r²SCAN+rVV10 run on monoclinic CdP4 (cadmium tetraphosphide) [P21/c] finished: E_f = -0.14 eV per atom